Computed values

| compound | symmetry | case | theory | remark | energy barrier for dissociating gaseous H₂S on the surface from a machine learning force field (MLFF), with structures optimised by the same model [eV] |
|---|---|---|---|---|---|
| V11Ge8 | Pnma | (100) surface | PET-MAD, on structures that it relaxed and DFT didn't | on (100), with the saddle 1.08 eV below the gas | 0.00 |